Simulation summary

β-silicon nitride, Si_i center, charge +3, spin 1/2, about Cs symmetry, nucleus: N with 4 Si at 1.81 to 1.90 Å, 4.07 Å from the atom with the most spin / DD-PBE0 on HSE06 geometries / a_iso(¹⁴N): 1.09 MHz / axial part b of the ¹⁴N hyperfine interaction (A∥ = a_iso + 2b): 0.23 MHz / e²Qq/h (¹⁴N): -0.69 MHz / N↑ − N↓ in the atom's Voronoi cell: 0.003 electrons
wurtzite aluminum nitride (space group P6_3mc, No. 186), Si_Al center, charge 0, spin 1/2, about Cs symmetry, nucleus: N with 1 Si at 1.80 Å and 3 Al at 1.90 to 1.94 Å, 1.8 Å from the atom with the most spin, mean of 2 alike / HSE06 (remark: this charge is never the stable one) / a_iso(¹⁴N): 47.8 MHz / axial part b of the ¹⁴N hyperfine interaction (A∥ = a_iso + 2b): 2.30 MHz / e²Qq/h (¹⁴N): 0.92 MHz / asymmetry parameter η: 0.40 / N↑ − N↓ in the atom's Voronoi cell: 0.073 electrons / l = 0 projected spin population in the atom's PAW sphere: 0.015 electrons
α-gallium nitride, O_N-V_Ga, charge -1, spin 1/2, about C1 symmetry, nucleus: N with 3 Ga at 1.92 to 1.93 Å, with the most spin / HSE06 / a_iso(¹⁴N): 37.2 MHz / axial part b of the ¹⁴N hyperfine interaction (A∥ = a_iso + 2b): 38.5 MHz / e²Qq/h (¹⁴N): 4.16 MHz / asymmetry parameter η: 0.04 / N↑ − N↓ in the atom's Voronoi cell: 0.849 electrons / l = 0 projected spin population in the atom's PAW sphere: 0.024 electrons
sinoite (disilicon dinitride oxide), Al_Si center, charge 0, spin 1/2, about C1 symmetry, nucleus: N with 2 Si at 1.68 to 1.70 Å and 1 Al at 1.81 Å, 2.89 Å from the atom with the most spin / r2SCAN on HSE06 geometries (remark: in a test radical the isotropic part was over 25% off the all-electron value) / a_iso(¹⁴N): 8.28 MHz / axial part b of the ¹⁴N hyperfine interaction (A∥ = a_iso + 2b): 4.31 MHz